Computed values

intermetallic BaPd in P63/mmc
functional: DFT (PBEsol)
net spin moment: 0.00 μB per atom

LiNbSeS in Pnma
functional: r²SCAN+rVV10
calculated density: 5.23 g/cm³
decomposition energy (negative if stable): 7 meV/atom
cohesive energy (E_coh): 4.93 eV per atom

tolovkite (IrSbS), (110)-oriented surface
functional: r²SCAN+rVV10
γ_surf: 1.89 J m-2

Al4Si3O12 in P-1
functional: DFT (r2SCAN)
modulus of rigidity: 131 GPa
Young's modulus: 319 GPa

zirconium tritelluride in P21/m
functional: r²SCAN+D4
formation energy from the elements: -0.83 eV per atom

CuMgInTe3 (copper magnesium indium telluride) in Cm
functional: DD-r²SCANH with spin-orbit coupling
energy by which the lowest direct gap exceeds the band gap with the DD-r2SCANH functional: 0.00 eV

DyPaO4 in I41/a
functional: hybrid DFT (HSE06)
remark: 4f levels left out
computed bandgap: 4.76 eV

CsPt2Te3 in P-3m1
functional: r²SCAN+rVV10
calculated density: 7.55 g/cm³
decomposition energy (negative if stable): 11 meV/atom
cohesive energy (E_coh): 4.09 eV per atom

CuTa12Mo11O48 (copper tantalum molybdenum oxide) in Fmmm
functional: r²SCAN+U
calculated density: 7.85 g/cm³
decomposition energy (negative if stable): 41 meV/atom

NaLiSnTe2 (sodium lithium tin telluride) in Pnma
functional: r²SCAN+rVV10
computed bandgap: 1.32 eV

AgAuSe (silver gold selenide) in C2/m
functional: DFT (r2SCAN)
computed bandgap: 0.94 eV

LiCuGaAlS4 (101) surface in I-4
functional: r²SCAN+rVV10
γ_surf: 0.70 J m-2

Au2TiWO6 (gold titanium tungsten oxide) in C2
functional: r²SCAN+U
volume: 14.8 Å³/atom

VRu3Ir2 in P-62m
functional: DFT (r2SCAN)
calculated density: 14.99 g/cm³
decomposition energy (negative if stable): 48 meV/atom
cohesive energy (E_coh): 6.54 eV per atom
D(EF): 0.56 per eV per atom

L21 ScPd2In
functional: DFT (r2SCAN)
net spin moment: 0.00 μB per atom

Na4Sn2Ge3O12 in R-3c
functional: DFT (r2SCAN)
modulus of rigidity: 54 GPa
Young's modulus: 138 GPa